Compound; Symmetry; Case; Method; Remark; Result
Si₆C₅Ge; No. 8; (001) plane strained biaxially by +2.4%, remaining dimensions unchanged; DFT-PBE; -; "electronic density of states near the Fermi level (within about 0.4 eV) 0.078 states/eV per atom; avg. in-plane stress (+ = tension) 9.453 GPa"
TaWCN; No. 174; -; DFT-PBEsol; -; electronic density of states near the Fermi level (within about 0.4 eV) 0.152 states/eV per atom
Ta₂NS; No. 38; -; DFT-PBE; -; electronic density of states near the Fermi level (within about 0.4 eV) 0.427 states/eV per atom
Ti₃Ta₃Al₂C₄; No. 164; (11-20) biaxial strain, ε = +1.6%; DFT-PBE; -; "electronic density of states near the Fermi level (within about 0.4 eV) 0.301 states/eV per atom; E_strained − E_unstrained 7.674 meV per atom; avg. in-plane stress (+ = tension) 6.192 GPa"
FeNi₂O₄; No. 227; -; DFT-PBE; doubtful; electronic density of states near the Fermi level (within about 0.4 eV) 0.757 states/eV per atom
IrCo₂Cu₂Al₁₀; No. 99; -; RPBE; -; electronic density of states near the Fermi level (within about 0.4 eV) 0.463 states/eV per atom
TiIr₃O₈; No. 12; under an applied pressure of 10 GPa; LAK; -; electronic density of states near the Fermi level (within about 0.4 eV) 0.387 states/eV per atom
Co₂NiSi₆; No. 12; chemically ordered, C2/m; vdW-DF-cx; -; electronic density of states near the Fermi level (within about 0.4 eV) 0.234 states/eV per atom
CuFeSeTe; No. 25; (001) plane strained biaxially by +1.6%, remaining dimensions unchanged; rev-vdW-DF2; -; "electronic density of states near the Fermi level (within about 0.4 eV) 0.407 states/eV per atom; maximum local spin moment 2.888 μ_B; E_strained − E_unstrained 2.476 meV per atom; avg. in-plane stress (+ = tension) 1.266 GPa"
Gd₂CoGa₄Al₄; No. 123; +3.6% [110]/[001] shear strain; DFT-PBE; -; "electronic density of states near the Fermi level (within about 0.4 eV) 0.420 states/eV per atom; spin polarization near the Fermi level -18.51 %; maximum local spin moment 6.779 μ_B; E_strained − E_unstrained 4.197 meV per atom; shear stress 2.051 GPa"
ZrNb₂H₄; No. 88; -; DFT-PBEsol; -; electronic density of states near the Fermi level (within about 0.4 eV) 0.444 states/eV per atom
ordered NiSi₀.₁₂₅Ge₀.₈₇₅; No. 6; (001) biaxial strain, ε = +2.4%; DFT (LDA); doubtful: the average over energy may be far from the value at the Fermi level itself, and can even change the other way; electronic density of states near the Fermi level (within about 0.4 eV) 0.302 states/eV per atom